Simulation summary

Within LDA, Heusler LiPd2Ge in Fm-3m is found to have an electronic density of states near the Fermi level (within about 0.4 eV) of 0.436 states/eV per atom. Within PBEsol, orthorhombic ordered Tl3Si0.5Ge0.5F7 in Cmmm is found to have an enthalpy of formation of -2.29 eV/atom. Within r²SCAN, the (110) surface of tetragonal Nb2Cr2CN in P4mm (4.3 Å slab) is found to have a mean nearest-neighbour (NN) spacing of 2.055 angstrom, a slab thickness d between the centres of the outermost atoms of 2.529 angstrom and a shortest interatomic distance of 1.996 angstrom. Neutral antisite silicon on the carbon sublattice (Si_C) in 3C-SiC (54-atom host supercell, Si-rich regime) was studied in PBE (remark: doubtful: it includes the strain energy of another functional's geometry), where its defect formation enthalpy ΔHf equals 4.50 eV.